First-principles data

At the PBEsol level, a (10-10)-oriented Al5Si surface (P-62m, #189) (16.9 Å thick layer) shows a theoretical E_gap of 0.00 eV. According to HSE06, the (10-10) surface of GdPdTl (P-62m) (13.3 Å film) has a theoretical E_gap of 0.00 eV. At the HSE06 level, BaSr2CaO4 (P4/mmm) shows a theoretical E_gap of 3.85 eV. At the BLYP level, a slab cut parallel to the (100) plane of LaPdAuGe2 (film thickness ~9 Å, plane indexed on the ordered lattice, Ag replacing the outermost Au atoms) shows a theoretical E_gap of 0.00 eV. According to HSEsol, a (010)-oriented BaIn2Ga surface (Amm2, #38) (7.6 Å thick layer) has a theoretical E_gap of 0.00 eV. According to r²SCAN, La2YScO6 (R3, #146) has a theoretical E_gap of 4.60 eV. According to HSE06, a (110)-oriented ScAgZn2 surface (Fm-3m, #225) (13.5 Å thick layer) has a theoretical E_gap of 0.00 eV. According to HSE12s, a slab cut parallel to the (110) plane of CaSc4Pd5 (film thickness ~9 Å, plane indexed on the ordered lattice, La replacing the outermost Ca atoms) has a theoretical E_gap of 0.00 eV. At the LDA level, a 2D form of PtPd2Te3Se3 (R3, #146) (1 monolayer) shows a theoretical E_gap of 0.55 eV. At the HSE06 level, osmium disilicide (Cmce, #64) shows a theoretical E_gap of 1.48 eV. Experimentally, OsSi2 (Cmce) has a band gap of 1.4 eV (approximate, from intrinsic conduction, high-temperature resistivity). At the HISS level, a (10-10)-oriented Zr2NiZn3 surface (P63/mmc, #194) (8.8 Å thick layer) shows a theoretical E_gap of 0.00 eV. According to r²SCAN, Ag4In4Se3S5 (P1, #1) has a theoretical E_gap of 0.80 eV. At the r²SCAN level, a (110)-oriented HfRhCoGa surface (F-43m, #216) (8.6 Å thick layer) shows a theoretical E_gap of 0.00 eV. According to r2SCAN+SOC, ZnCu (Fd-3m, #227) has a theoretical E_gap of 0.00 eV. In experiments on ZnCu (Pm-3m), the band gap is 0 eV (metallic, no gap). At the HSE06 level, Cs2ZnSbH (P21/m, #11) shows a theoretical E_gap of 2.09 eV. At the vdW-DF level, BaCdTiSe4 (P21/m) shows a theoretical E_gap of 1.27 eV.